formula; symmetry; method; result
NbO(N2H6)F5·H2O; Pnma, No. 62; r2SCAN+rVV10 shifted to the HSE06 gap; "refractive index in the long-wavelength limit 1.60; clamped-ion dielectric permittivity ε(∞) 2.55; refractive index at 589 nm 1.61; birefringence in the long-wavelength limit 0.047; optical birefringence at 589 nm 0.051; Abbe coefficient 59"
Ba3Pt2Sn3; Cmcm, No. 63; r2SCAN; "CIELAB lightness L* 70; CIE 1976 a* coordinate 0.00; CIE 1976 b* coordinate 0.00; C* (CIELAB color) 0.00"